First-principles data

r2SCAN+rVV10//rev-vdW-DF2 gives *Al(CH3)Cl2 → *AlCl2 + *CH3 on the Al-terminated (110) facet of Al3Ti (remark: this method puts whole depositions too far uphill) a reaction energy (each species adsorbed separately) of 0.44 eV.
rev-vdW-DF2 gives the reaction cymene* + O* → cyclo[C(C(CH3)2)CHCHC(CH3)CHCH]* + OH* on Ru(0001) (cymene: p-cymene) (remark: not checked against measurements) a reaction energy (each species adsorbed separately) of 0.08 eV.
rev-vdW-DF2 predicts that the reaction AlH(dmap)* → Al(dmap)* + H* on Al/Ni-terminated NiAl(110) (dmap: 1-dimethylamino-2-propoxide) (remark: this method puts whole depositions too far uphill) has a reaction energy (each species adsorbed separately) of -0.01 eV.
optB88-vdW//r2SCAN+rVV10 predicts that the reaction O-H* + Hf(NMe2)4 → O-Hf(NMe2)3* + HNMe2 (Hf(NMe2)4 = tetrakis(dimethylamido)hafnium) at a full inhibitor layer of bis(dimethylamino)dimethylsilane (bound by SiMe2(NMe2)2 + 2 H* → SiC4H13N* + C2H7N; 2.0 per nm²), less one molecule per cell, on amorphous WO3, OH coverage 4.1 nm⁻² (native WOx model) (A = 1.46 nm² per cell) (remark: not checked against measurements; one patch of a glass that a learned potential made) has a reaction energy (from the separated reactants to the adsorbed products) of -1.45 eV and a reaction energy (from the separated reactants to the separated products) of -1.79 eV.
rev-vdW-DF2//r2SCAN+rVV10 predicts that the reaction [C2H5O]* + Hf(MeCp)2Me(OMe) → Me* + [C2H5O]Hf(MeCp)2(OMe) (Hf(MeCp)2Me(OMe) = methoxo(methyl)bis(methylcyclopentadienyl)hafnium) at a full inhibitor layer of ethanol (bound by EtOH → C2H5O* + ½ H2; 4.7 per nm²) on Cu(111) (clean surface) (A = 1.48 nm² per cell) (remark: not checked against measurements; the separated products may be too high) has a reaction energy (from the separated reactants to the separated products) of -0.33 eV.
RPBE//r2SCAN+rVV10 gives the reaction W(CO)5* → W(CO)4* + CO* (further dissociation; following W(CO)6 → W(CO)5* + CO*; the grafted W is bonded to four Rh of the surface) on clean (111) surface of Rh (A = 0.99 nm² per surface cell) (remark: not checked against measurements; its electronic state is in doubt; r2SCAN+rVV10's magnetism here may be an artefact; the reference surface isn't in its lowest form) a reaction energy of -0.43 eV.
optB88-vdW//r2SCAN+rVV10 gives the reaction O-H* + Mo(NMe2)4 → O-Mo(NMe2)3* + HNMe2 (Mo(NMe2)4 = tetrakis(dimethylamido)molybdenum) on methyl-terminated amorphous SiO2 with residual OH (2.8 Si-CH3 and 1.4 OH per nm²), a model of SiOCH (A = 1.45 nm² per cell) (remark: not checked against measurements; one patch of a glass that a learned potential made; the slab may have a lower form) a reaction energy (from the separated reactants to the separated products) of -0.91 eV and a reaction energy (from the separated reactants to the separated products, with the surface annealed) of -1.00 eV.
rev-vdW-DF2//r2SCAN+rVV10 gives the reaction CoCp2 → Co(C5H5)* + C5H5* (CoCp2 = bis(cyclopentadienyl)cobalt) on Co(0001) (clean surface) (A = 0.84 nm² per cell) (remark: not checked against measurements) a reaction energy (from the separated reactants to the adsorbed products) of -2.77 eV.
rev-vdW-DF2//r2SCAN+rVV10 predicts that the reaction Ru(PhEt)(Et-chd) → RuC8H12(H)* + C8H10* (addition of the surface's N-H to its Et-chd ligand and its Ru, with what it took from the surface in brackets, in which further bonds part too; Ru(PhEt)(Et-chd) = (1-ethyl-1,4-cyclohexadiene)(ethylbenzene)ruthenium) on β-Si3N4(0001) with 6.0 OH and 6.0 NH per nm² (1.50 nm² cell) (remark: not checked against measurements; other bonds change too; the path runs on past a lower product; the slab has a lower form) has a reaction energy (from the separated reactants to the adsorbed products) of 1.28 eV.
r2SCAN+rVV10//rev-vdW-DF2 gives CH3N(C)CH2CN(CH3)CH3* → CH3N(C)CH2CN(CH2)CH3* + H* on Ni(111) (remark: not checked against measurements) a reaction energy (each species adsorbed separately) of -0.01 eV.
RPBE//r2SCAN+rVV10 predicts that the reaction C6H5* + H2 → C6H6 + H* at a full inhibitor layer of benzenethiol (bound by PhSH → C6H5* + S* + ½ H2; 2.0 per nm²) on Mo(110) (clean surface) (A = 1.54 nm² per cell) (remark: r2SCAN+rVV10 missed its lab check on layers' densities and losses) has a reaction energy (from the separated reactants to the adsorbed products) of -1.46 eV, a reaction energy (from the separated reactants to the separated products) of -1.15 eV and a desorption energy of the gaseous product of 0.31 eV.
ωB97M-V//r2SCAN+rVV10 predicts that the reaction SnH3* → SnH* + H2(g) (elimination from an adsorbed fragment; the group's H leaves with one of its own H atoms) at the two atoms of one dimer (Ge-SnH3 and Ge-H) on otherwise H-covered Ge(001)-2×1 (2.56 nm² cell) (remark: not checked against measurements; the surface rearranged as it relaxed) has a reaction energy (to the separated products) of 0.68 eV, a reaction energy (to the adsorbed products, before desorption) of 0.59 eV and a desorption energy of the gaseous product of 0.09 eV.
HSE06-D3(BJ)//r2SCAN+rVV10 predicts that the reaction Si-H* + hexyne → Si-(hexyne·H)* (hexyne = 3-hexyne) on Si(100)-2×1:H, with a single H on every dimer atom (A = 1.18 nm² per cell) (remark: not checked against measurements) has a reaction energy (from the separated reactants to the adsorbed products) of -2.25 eV.
r2SCAN+rVV10 predicts that the reaction O-H* + HfCp2Me2 → O-Hf(C5H5)2Me* + CH4 (HfCp2Me2 = bis(cyclopentadienyl)dimethylhafnium) at a full inhibitor layer of acetylacetone (enol) (bound by Hacac + OH* → C5H7O2* + H2O; 3.3 per nm²), less one molecule per cell, on amorphous HfO2 film surface with an areal OH density of 6.7/nm² (A = 1.19 nm² per cell) (remark: not checked against measurements; one patch of a glass that a learned potential made; the separated products may be too high) has a reaction energy (from the separated reactants to the separated products) of -0.25 eV.
optB88-vdW//rev-vdW-DF2 gives the surface reaction NbBr5* + H* → NbBr4* + HBr* on the Si-terminated NbSi2(10-12) surface (remark: this method puts whole depositions too far uphill) a reaction energy (each species adsorbed separately) of 0.80 eV.
rev-vdW-DF2//r2SCAN+rVV10 predicts that the reaction H* + H* → H2(g) (recombinative desorption) at the two atoms of the upper terrace's last dimer (Si-H and Ge-H) on otherwise adsorbate-free Si(001)-(2×1) slab containing rebonded SB steps (A = 4.73 nm² per surface cell) (remark: not checked against measurements; other bonds change too; the steps were kept buckled, though a level form with spins is lower in some methods) has a reaction energy (to the separated products) of 1.25 eV.
optB88-vdW//rev-vdW-DF2 gives the reaction SiH2Cl2* → SiHCl2* + H* on Ni/Si-terminated NiSi(111) precovered with 1.9 acac per nm² (1.54 nm² cell, acac: acetylacetonate) (remark: not checked against measurements) a reaction energy (each species adsorbed separately) of -1.14 eV.
r2SCAN+rVV10 gives the reaction H* + H* → H2(g) (recombinative desorption) at neighbouring atoms of two dimers in one row (Ge-H and Ge-H) on H:Ge(001)-2×1 with one P atom paired with the first atom in its dimer (P without H, 2.56 nm² supercell) (remark: not checked against measurements) a reaction energy (to the separated products) of 1.51 eV, a reaction energy (to the adsorbed products, before desorption) of 1.44 eV and a desorption energy of the gaseous product of 0.06 eV.
optB88-vdW//rev-vdW-DF2 predicts that Sc(CH3CH(CH2)CH3)Br2* + H* → ScBr2* + CH3CH(CH3)CH3* on the Al/Sc-terminated Al3Sc(111) surface (remark: this method puts whole depositions too far uphill) has a reaction energy (each species adsorbed separately) of 0.04 eV.
RPBE//r2SCAN+rVV10 predicts that the reaction SiMe2(tBu)(NMe2) → SiMe2(tBu)* + NMe2* (SiMe2(tBu)(NMe2) = (tert-butyl)(dimethylamino)dimethylsilane) on TiN (100), bare (A = 1.16 nm² per cell) (remark: not checked against measurements) has a reaction energy (from the separated reactants to the adsorbed products) of 1.61 eV.
rev-vdW-DF2//r2SCAN+rVV10 predicts that the reaction [C2H3O2]* + Mo(CO)6 → [C2H3O2]Mo(CO)5* + CO at a full inhibitor layer of acetic acid (bound by AcOH → C2H3O2* + ½ H2; 7.4 per nm²), less one molecule per cell, on bare W(110) (1.48 nm² cell) (remark: not checked against measurements) has a reaction energy (from the separated reactants to the adsorbed products) of 0.89 eV and a reaction energy (from the separated reactants to the separated products) of 1.01 eV.
rev-vdW-DF2 predicts that CH2C(CH2)OH* → CH2C(CH2)O* + H* on Ir(111) (remark: not checked against measurements) has a reaction energy (each species adsorbed separately) of -0.40 eV.
rev-vdW-DF2//r2SCAN+rVV10 gives the reaction H* + H* → H2(g) (recombinative desorption) at neighbouring atoms of two dimers in one row (Si-H and Si-H) on otherwise clean Si(001)-2×1 with one P atom as the first atom's dimer partner (A = 2.36 nm² per surface cell) (remark: not checked against measurements; a bare dimer is flat rather than buckled in some state) a reaction energy (to the separated products) of 1.85 eV, a reaction energy (to the adsorbed products, before desorption) of 1.81 eV and a desorption energy of the gaseous product of 0.05 eV.
optB88-vdW//rev-vdW-DF2 gives C2H4* → CH2CH* + H* on the Si-terminated C54-TiSi2(111) surface (remark: not checked against measurements) a reaction energy (each species adsorbed separately) of -0.02 eV.